First-principles data

At the PBEsol+D3(BJ) level, Bi3 In1 Te6 [Cmc2<sub>1</sub>] shows a calculated minimum vertical band gap of 0.181 eV.
At the r2SCAN level, a (001)-oriented surface of Cr1 Rh2 Te4 [C2/m] (thickness t = 11.8 Å) (remark: doubtful: it includes the strain energy of another functional's geometry) shows a surface energy per unit area of 1.08 J m-2.
At the MS-PBEl level, a (110) film of YZr2Ga (about 8 Å thick (on the ordered crystal's own axes), with Hf for the outermost Zr) shows an electronic DOS in a window of about ±0.2 eV centered on the Fermi energy of 1.090 states/eV per atom.
According to r2SCAN+D3(BJ), As replacing P (AsP) in Al1 P1 Se3 [C2/m] (1 out of 6) has an a of 17.05 Å, a b-axis lattice constant of 3.470 Å, a c-axis lattice parameter of 10.05 Å, an average nearest-neighbor distance at the 3-coordinate dopant site of 2.438 Å and an atomic volume change ΔΩ/Ω<sub>0</sub> of 0.548 %.
At the HISS level, a thin (110)-oriented layer of ordered Zr<sub>0.5</sub>Ti<sub>0.5</sub>Pd (slab thickness of about 13 Å, surface indexed in the ordered cell) shows a vacuum work function of 3.82 eV.
According to HSE06, the (101) surface of Hf3Mn2Pd [P4/mmm] (9.0 Å film) has a vacuum work function of 3.55 eV.
According to r2SCAN+rVV10, neutral Nb on the Au site (NbAu) in Au1 Co4 Nb1 [F-43m] (cell size N<sub>atoms</sub> = 24) has an electronic DOS in a window of about ±0.4 eV centered on the Fermi energy of 0.914 states/eV per atom, a DOS spin polarization near E<sub>F</sub> of -33.56 %, a total magnetic moment per cell of 26.68 μB and a maximum local spin moment of 1.837 μB.
At the HSE06 level, La3 Ru1 Sn1 [P2<sub>1</sub>/m] shows a calculated bandgap energy of 0.00 eV.
At the r2SCAN+D3(BJ) level, a nanosheet of Bi4 Sb2 Se1 Te8 [Cm] (layer number N = 1) shows a mean NN distance of 3.005 Å, a thickness between the outermost atoms of 7.634 Å, an a of 4.308 Å and a b-axis lattice constant of 22.40 Å.
At the HSE06 level, Co1 Ni2 Zn1 [I4/mmm] shows a magnetization M of 0.76 Bohr magnetons per atom.
At the r2SCAN level, a neutral Ga-on-Sb antisite in GaGeSb [R-3m] (24-atom cell) shows an electronic DOS in a window of about ±0.4 eV centered on the Fermi energy of 0.205 states/eV per atom.
At the HSE06 level, S replacing Te (STe) (site 1 of 3) in a sheet of ordered W<sub>0.5</sub>Mo<sub>0.5</sub>Se<sub>0.5</sub>Te<sub>1.5</sub> (1 out of 18) (remark: doubtful) shows an IP of 5.39 eV.